Simulation summary

formula & system & method & largest chlorine–hafnium–nitrogen bond angle [degrees] \\
\hline
gaseous HfCl4(NHMe2)⁻ & doublet, anion of: tetrachloro(dimethylamine)hafnium & ωB97X-D3(BJ) & 155 \\